Simulation summary

DFT-r2SCAN gives Y3In4Al2 (space group C2/m) a density of states within about 0.2 eV of the Fermi energy of 0.336 states/eV per atom. MACE-MPA-0 (machine-learned potential) gives CsMoTeO6 (space group P312) a K_0 of 49 GPa. rev-vdW-DF2 gives PtSSe (space group R3m) (R3m ordering, 12% unlike pairs) an energy difference ΔE with respect to the R-3m arrangement having 25% dissimilar-atom pairs of 3.500 meV atom⁻¹. PET-OMat-S (machine-learned potential) predicts that ordered Hf0.5Zr0.5SiC2 (space group P3m1) has a lowest zone-center optical phonon frequency (negative if imaginary) of 41.39 cm-1. SevenNet-0+D3(BJ) (machine-learned potential) gives AgH4C2N3Se2 (space group P21/c) a volume of 13 Å³ per atom. DFT-r2SCAN gives Ru2CuAl6 (space group C2/c) a density of states within about 0.4 eV of the Fermi energy of 0.453 states/eV per atom and an energy relative to the Immm ordering of 0.014 meV atom⁻¹. DFT-r2SCAN predicts that Pd5CuIn4 (space group P4/mmm) has a computed energy band gap of 0.0 eV. rVV10 gives Mo2Se3Te (space group Pm) a volume of 23 Å³ per atom. SevenNet-l3i5 (machine-learned potential) gives Nb7In (space group Cmmm) (pressure: 3 GPa) a volume of 18 Å³ per atom. SevenNet-l3i5 (machine-learned potential) gives Sr2AgO2I (space group R-3m) a C44 of 12.22 GPa, a Poisson's ratio (Voigt–Reuss–Hill average) of 0.339, a longitudinal sound speed in the polycrystalline material of 3.811 km s⁻¹, an aggregate shear-wave velocity V_S of 1.880 km s⁻¹ and a θ_D from elastic constants of 213.7 K. vdW-DF gives Ni2CuAl4 (space group R-3m) a density of states within about 0.2 eV of the Fermi energy of 0.343 states/eV per atom. DFT-PBEsol gives ordered ScAs0.75P0.25 (space group Pm-3m) a longitudinal sound speed in the polycrystalline material of 6.114 km s⁻¹, an aggregate shear-wave velocity V_S of 3.566 km s⁻¹ and a θ_D from elastic constants of 438.4 K. DFT-PBEsol predicts that Sc2NiAl3 (space group R-3m) has a density of states within about 0.2 eV of the Fermi energy of 0.769 states/eV per atom, a Hill shear modulus of 71.83 GPa, an aggregate Young's modulus Y (VRH) of 175.9 GPa, a C11 of 203.1 GPa, a C12 of 58.85 GPa and a C13 of 54.68 GPa. DFT-r2SCAN gives V3Mo2 (space group R-3m) (ε_[11-20] = +1.5%, uniaxial) a density of states within about 0.2 eV of the Fermi energy of 0.887 states/eV per atom, an E_strain of 1.691 meV atom⁻¹ and a uniaxial stress σ (positive in tension) of 2.046 GPa. EAM (force field) gives MoCo2Ni (space group I-4m2) a lowest zone-center optical phonon frequency (negative if imaginary) of 137.2 cm-1. DFT-PBEsol predicts that YSc2InAs (space group P4/mmm) has an E_form of -0.6 eV/atom. SevenNet-0 (machine-learned potential) predicts that ordered InAs0.5Sb0.5 (space group P4/nmm) (starting from the P4/nmm structure) has an E_form of 0.0 eV/atom. HSE06+BSE predicts that M'-lutetium orthotantalate (space group P2/c) (+1.5% biaxial (010) strain at constant perpendicular cell length) (remark: doubtful) has an E_B of the lowest-lying direct exciton of 1.096 eV, a spectral position of the lowest-energy bright exciton of 5.167 eV, a strong-absorption onset (α = 10 μm⁻¹) of 5.258 eV, a 589 nm reflectivity of 13.97 % and a real refractive index (589 nm) of 2.194. DFT-r2SCAN predicts that ordered In0.5Al0.5P0.5As0.5 (space group Pmn21) has a lowest zone-center optical phonon frequency (negative if imaginary) of 66.70 cm-1. DFT-r2SCAN gives BaNb4O6 (space group P4/mmm) a volume of 13 Å³ per atom. rev-vdW-DF2 gives tetradymite (Bi2Te2S) (space group R-3m) (+6.75% shear strain between [1-100] and [0001]) an E_strain of 6.528 meV atom⁻¹ and a σ_shear of 0.742 GPa. DFT-PBEsol gives ordered InTe0.25S0.75 (space group C2/m) (Cm ordering, 50% unlike pairs) (remark: doubtful: it relaxed to a cell whose proportions differ from the given one's by over 8%) a hole effective mass (harmonic mean over directions) of 0.350 mₑ and an energy relative to the Pm ordering of -0.990 meV atom⁻¹. MACE-MPA-0 (machine-learned potential) predicts that PdGe4 (space group Ccce) (remark: doubtful: it relaxed to a cell whose proportions differ from the given one's by over 8%) has a volume of 18 Å³ per atom. DFT-r2SCAN predicts that CaTeF6 (space group C2/m) has an E_form of -2.9 eV/atom. DFT-r2SCAN predicts that ordered SrTa0.5Nb0.5NO2 (space group P4cc) (pressure: 5 GPa) has a volume of 13 Å³ per atom. vdW-DF-cx gives Au8Ag3 (space group C2/m) (+1.5% biaxial strain in the (001) plane) an E_strain of 3.046 meV atom⁻¹ and a half-trace of the in-plane stress tensor (compression negative) of 1.551 GPa. PET-MAD-S 1.6 (machine-learned potential) gives VMo2NbO8 (space group P2/m) a lowest zone-center optical phonon frequency (negative if imaginary) of 71.01 cm-1. DFT-PBEsol gives CsRbMnF5 (space group Pmmm) an E_form of -2.7 eV/atom. DFT-r2SCAN predicts that PdNiPtSi2 (space group Pmc21) (+2.4% isotropic strain within the (100) plane) has an a of 2.810 Å, a b-axis length of 6.997 Å, a unit-cell parameter c of 6.847 Å, a mass density of 10.27 g/cc, a nearest-neighbor distance averaged over all atoms of 2.404 Å and a shortest Si nearest-neighbour distance of 2.377 Å. r2SCAN+rVV10 gives ordered ZrS0.5Te1.5 (space group Pm) a volume of 30 Å³ per atom. PET-OMat-S (machine-learned potential) gives AlGaSSe2 (space group P1) a K_0 of 27 GPa. PBEsol+DMFT gives Mn7Pd9 (space group I4/mmm) (remark: not the ground state) a max. long-lived d moment (PM state) of 4.004 μB and a largest equal-time local magnetic moment of any d shell of 4.086 μB.